Ge1 H12 Si1 Sr2 [R-3m, no. 166] by PBEsol+D3 -> effective mass of electrons 0.28 m_0
Cs1 K2 Pt2 Rb1 Te4 [C2, no. 5] by PBEsol (remark: doubtful) -> effective mass of electrons 0.44 m_0